Simulation summary

## KNa2CuO2 (space group I4mm)
r2SCAN meta-GGA results
net spin moment: 0.00 μB/atom

## Al2 Li1 Lu1 (space group F$\bar{4}$3m, no. 216)
r2SCAN meta-GGA results
net spin moment: 0.00 μB/atom

## InI (space group P63/mmc)
HSE06+D3 results
net spin moment: 0.00 μB/atom

## As7 Tc3 (space group R3, no. 146)
r2SCAN meta-GGA results
net spin moment: 0.00 μB/atom